First-principles data

transition-state theory on r²SCAN+rVV10 predicts that the etch step (*Si)SiCl3 + Cl(g) → *Si• + SiCl4(g) (Cl• breaking the last Si-Si back bond; once the site has reacted with 2 HCl) on mono-H-terminated Si(100)-(2×1) (one H bonded to each dimer atom) (1.18 nm² cell) (remark: this method missed its lab check on barriers; a barrierless path may exist; semilocal DFT tends to lower or remove radicals' barriers; the path was followed in a higher electronic state; without the halogen atom's spin-orbit coupling) has a log10(rate/s⁻¹) per free site, from the gas at 1 Torr and 250 °C of 4.8 and a log10(rate/s⁻¹) per free site, from the gas at 1 Torr and 600 °C of 4.7.
DFT-r2SCAN predicts that an O atom (bonded to 1 In and 2 Ga; 2.68 Å from the defect) at an O vacancy (charge +2; the missing O was bonded to 1 In and 2 Ga; nearest metals Ga at 2.4 Å, Ga at 2.6 Å, In at 2.6 Å, In at 3.0 Å and Ga at 3.1 Å) in amorphous In-Ga-O with In:Ga = 1:5 (remark: such values missed their lab check; a learned potential made the glass; includes a lasting rearrangement of the glass) has a C_Q(¹⁷O) of 5.53 MHz and an EFG asymmetry parameter η of 0.45.
LAK ΔSCF on r²SCAN geometries gives an In atom (neighbours O at 2.09, 2.09, 2.25 and 2.34 Å; H at 1.74 Å; nearest metal Zn at 3.03 Å; 1.74 Å from the defect) at two interstitial H from a split H2 (charge 0; as one H on metal and a hydroxyl; the metals nearest to either H are In at 1.7 Å, Zn at 2.4 Å, Zn at 2.4 Å, In at 2.8 Å and Zn at 3.4 Å) in low-density amorphous structure of InGaZnO4 at 4.75 grams per cubic centimetre (remark: not checked against measurements; a learned potential made the glass; the structure isn't a minimum in HSE06) a core-electron binding energy shift ΔCEBE of In 3d from the In mean in the defect-free film of -0.03 eV.
DFT-r2SCAN gives Ca on Ni's site in Ni3Si (space group Pm-3m) (rich limits set by the pure elements or spontaneous vacancies, ignoring other compounds) (remark: not checked against measurements) a Ca impurity formation energy in the Ni-rich limit, referenced to bulk Ca of 3.28 eV and a Ca impurity formation energy in the Si-rich limit, referenced to bulk Ca of 2.70 eV.
r²SCAN on HSE06 geometries gives a tungsten–scandium defect pair (W_{Hf}–Sc_{Hf}) in m-HfO2 (charge +2, spin 1/2, about C1 symmetry, nucleus: Hf with 7 O at 2.03 to 2.20 Å, 2.14 Å from the atom with the most spin) a N↑ − N↓ in the atom's Voronoi cell of -0.015 electrons.
harmonic transition-state theory on optB88-vdW//rev-vdW-DF2 gives the reaction Co(iPr-amd)2* → Co(iPr-amd)* + iPr-amd* on Si-terminated CoSi2(111) precovered with 6.1 H per nm² (1.49 nm² cell, iPr-amd: N,N'-diisopropylacetamidinate) (remark: the same calculation in rev-vdW-DF2 missed its lab check on clean surfaces' barriers; the barrier may be far too high, as the path may not begin at the reactant's lowest pose; a lower path may have been missed; any barrier to entering the layer is left out; may be too fast, as any rise to the separated fragments isn't counted) a base-10 logarithm of the reaction probability per incident gas molecule at 300 °C, if not blocked by the layer of 0.0.
LAK on r²SCAN geometries predicts that an O atom (of a hydroxyl; neighbours In at 2.21 Å (which has 6 O), In at 2.30 Å (5 O), In at 2.37 Å (6 O); H at 0.970 Å; 0.97 Å from the defect) at interstitial H (charge +1; as a hydroxyl; nearest metals In at 2.6 Å, In at 2.6 Å, In at 2.9 Å, In at 3.4 Å and In at 3.5 Å) in amorphous In-Zn-O with In:Zn = 2:1 (remark: such values missed their lab check; a learned potential made the glass) has a C_Q(¹⁷O) of -6.38 MHz and an EFG asymmetry parameter η of 0.68.
DFT-PBEsol gives B in an interstitial site at the Ru(0001)/B20 CoSi(001) coincidence interface (one solute atom per 0.96 nm², matched at 5:15 surface cells, rotated by 11.6°, Ru strained by 2.5% and -1.4%) (remark: the same calculation in r2SCAN missed its lab check; an idealized interface, with no sites tried inside the Ru; the interface was relaxed in a higher electronic state; the conductor would break within itself first) a Rice-Wang ΔW_sep per solute, solute retained on the cleaved CoSi surface (< 0 embrittling) of 0.85 eV.
DD-PBE0 on HSE06 geometries predicts that a tantalum–aluminum defect pair (Ta_{Hf}–Al_{Hf}) in ordered Hf0.5Zr0.5O2 (space group Pc, monoclinic) (polar orthorhombic phase, Hf and Zr in alternate (001) planes, charge -1, spin 1/2, about C1 symmetry, nucleus: Zr with 7 O at 2.02 to 2.31 Å, 3.43 Å from the atom with the most spin) (remark: not checked against measurements) has a ⁹¹Zr nuclear quadrupole coupling constant (NQCC) of -26.3 MHz.
HSE06-D3(BJ)//r²SCAN+rVV10 predicts that the etch step (*Ge)(*GeH)Ge(OH)2 + H2O(g) + NH3(g) → (*Ge)Ge(OH)3 + *GeH2 + NH3(g) (H2O breaking the Ge-Ge chain bond, with NH3 as the proton's relay; once the site has reacted with 1 H2O) on Ge(110), with one H on each top Ge atom (1.36 nm² cell) (remark: its k-points omit Γ, so the gap may be too wide) has a calculated electronic gap of the starting thin slab model, counting surface states of 2.38 eV, a vacuum-referenced highest occupied eigenvalue of the slab prior to the step of -5.19 eV, an E_LUMO − E_vac of the slab before reaction of -2.80 eV, a calculated thin-slab energy gap at the reaction saddle point, taking surface states into account of 1.93 eV, a calculated electronic gap of the thin product slab (surface states included, no gas-phase products present) of 2.10 eV and a highest occupied energy level of the slab relative to vacuum after the reaction step and removal of any gaseous product of -5.09 eV.
rev-vdW-DF2 predicts that an ordered monolayer of the alcohol C4H10O (R-OH → RO* + H*, R = butyl, H* on a surface anion) on wurtzite ZnO, clean (10-10) surface (3.98 molecules per nm², 2 per cell) (remark: not checked against measurements; protons moved, so the layer isn't quite the equation's product) has a SAM formation energy per molecule vs the unfunctionalized surface and gas-phase precursor (negative if exothermic) of -1.64 eV and a reaction energy per unit area relative to the uncoated surface and gas-phase molecules (negative = favorable) of -6.5 eV/nm².
r²SCAN on HSE06 geometries predicts that a hydrogen interstitial defect neighboring substitutional vanadium on the silicon site in 4H-SiC (4H polytype, charge +1, spin 1/2, on the quasi-cubic site of Si, about C1 symmetry, nucleus: H with 1 C at 1.09 Å and 1 V at 1.85 Å, part of the defect, 1.85 Å from the atom with the most spin) has a ¹H isotropic hyperfine coupling constant of -4.54 MHz, a T(¹H) (A∥ = A_iso + 2T) of 12.6 MHz and a N↑ − N↓ in the atom's Voronoi cell of 0.026 electrons.